{"compound": "Li7VAs4", "space_group": "C2/c", "method": "r2SCAN", "compression modulus [GPa]": 39}